SrCaInN [Cmcm, no. 63], (021) surface plane
functional: DFT (r2SCAN)
surface energy γ: 0.67 J/m2

ordered Cd0.5Zn0.5GeP2 [I-4, no. 82]
functional: DFT (r2SCAN)
mean atomic volume: 21.1 A^3/atom